Calculated properties

At the r2SCAN level, monoclinic La3NiPt (space group P21/m, No. 11) shows a net magnetization of 0.0 Bohr magnetons per atom.

At the PBEsol level, rhombohedral Ni4Ga3Ge (space group R3, No. 146) shows a net magnetization of 0.0 Bohr magnetons per atom.

According to r2SCAN, monoclinic Li4Sn3Se8 (space group C2/m, No. 12) has a net magnetization of 0.0 Bohr magnetons per atom.

At the r2SCAN+rVV10 level, Zr2PbC MAX phase shows a net magnetization of 0.0 Bohr magnetons per atom.

According to HSE06, triclinic Ba4ZrN4 (space group P-1, No. 2) has a net magnetization of 0.0 Bohr magnetons per atom.

According to r2SCAN, orthorhombic Y2HfN3 (space group Immm, No. 71) has a net magnetization of 0.0 Bohr magnetons per atom.

According to r2SCAN, tetragonal Ti4GaSi7 (space group I-4m2, No. 119) has a net magnetization of 0.0 Bohr magnetons per atom.

According to HSE06, rhombohedral Ba3Ta2O8 (space group R-3m, No. 166) has a net magnetization of 0.0 Bohr magnetons per atom.

At the r2SCAN+rVV10 level, tetragonal Dy5Bi4Te (space group I4/m, No. 87) (remark: 4f moments left out) shows a net magnetization of 0.0 Bohr magnetons per atom.

According to r2SCAN, MgPt6Cu (space group Fm-3m) has a net magnetization of 0.0 Bohr magnetons per atom.

At the HSE06 level, hexagonal Ca2CuZn2P3 (space group P63/mmc, No. 194) shows a net magnetization of 0.0 Bohr magnetons per atom.

According to r2SCAN, perovskite-type ScRh3B has a net magnetization of 0.0 Bohr magnetons per atom.

At the r2SCAN level, Cs3GaO3 (space group P21/c) shows a net magnetization of 0.0 Bohr magnetons per atom.

At the r2SCAN level, orthorhombic Mo2Be3B2 (space group Cmmm, No. 65) shows a net magnetization of 0.1 Bohr magnetons per atom.

At the r2SCAN level, monoclinic Au2CdSn (space group Pm, No. 6) shows a net magnetization of 0.0 Bohr magnetons per atom.

At the r2SCAN level, orthorhombic Ir2Si (space group Pnma, No. 62) shows a net magnetization of 0.0 Bohr magnetons per atom.

At the r2SCAN level, cubic V6GeSi (space group Pm-3, No. 200) (remark: the magnetic order is undecided) shows a net magnetization of 0.2 Bohr magnetons per atom.

According to r2SCAN, monoclinic IrV3O9 (space group C2/c, No. 15) has a net magnetization of 0.0 Bohr magnetons per atom.

According to r2SCAN+U, cubic manganese hexafluorozirconate has a net magnetization of 0.0 Bohr magnetons per atom.

According to r2SCAN+rVV10, Au2InGa (space group P21/m) has a net magnetization of 0.0 Bohr magnetons per atom.

According to r2SCAN, tetragonal CsHgBrCl2 (space group P4/mmm, No. 123) has a net magnetization of 0.0 Bohr magnetons per atom.

At the r2SCAN level, LiSn4Se5 (space group I4/m) shows a net magnetization of 0.0 Bohr magnetons per atom.

According to r2SCAN, tetragonal Pr5Si3 (space group I4/mcm, No. 140) (remark: 4f moments left out) has a net magnetization of 0.1 Bohr magnetons per atom.

According to LDA, Tc3NiP4 (space group Pm) has a net magnetization of 0.0 Bohr magnetons per atom.

According to HSE06, orthorhombic CaBiTaO5 (space group Pbca, No. 61) has a net magnetization of 0.0 Bohr magnetons per atom.

According to r2SCANh, triclinic Ca8Ge7AsO24 (space group P-1, No. 2) has a net magnetization of 0.0 Bohr magnetons per atom.

At the r2SCAN level, L12 Mg3In (space group Pm-3m, No. 221) shows a net magnetization of 0.0 Bohr magnetons per atom.

According to HSE06+D3, layered monoclinic germanium diselenide has a net magnetization of 0.0 Bohr magnetons per atom.

At the r2SCAN level, monoclinic MgAl2SiN4 (space group Pc, No. 7) shows a net magnetization of 0.0 Bohr magnetons per atom.

According to r2SCAN+rVV10, LaMg3Ir (space group Pnma) has a net magnetization of 0.0 Bohr magnetons per atom.

According to r2SCAN+rVV10, Ag2GeSeS2 (space group Cmc21) has a net magnetization of 0.0 Bohr magnetons per atom.

At the r2SCAN level, triclinic Ga2AlAsSe3 (space group P1, No. 1) shows a net magnetization of 0.0 Bohr magnetons per atom.